1. Ti2MoRu (P2/m): DFT-PBE atomic volume 15.3 A^3/atom
2. SnSiO4 (P2): PET-MAD-S 1.6 (machine-learned potential) atomic volume 15.1 A^3/atom